First-principles data

crystal & case & theory & remark & log10(r/s⁻¹) for barrier crossing per vacant site from the gas at 1 Torr and 250 °C & log10(r/s⁻¹) for barrier crossing per vacant site from the gas at 1 Torr and 600 °C & log₁₀ of the surface reaction rate constant k (s⁻¹) from the adsorbed state at 25 °C & log₁₀ of the surface reaction rate constant k (s⁻¹) from the adsorbed state at 250 °C & log₁₀ of the surface reaction rate constant k (s⁻¹) from the adsorbed state at 600 °C \\
\hline
α-cristobalite SiO2(101) with 4.9 NH2 per nm² & etch step (*O)2SiF2 + HF(g) → (*O)SiF3 + *OH (HF breaking the Si-O back bond, with a neighbouring group of the surface as the proton's relay; once the site has reacted with 1 HF), 1.63 nm² cell & transition-state theory on r²SCAN+rVV10 & this method missed its lab check on barriers; the surface is metastable, as it has a lower form & 1.7 & 1.7 & 1.2 & 5.6 & 8.0 \\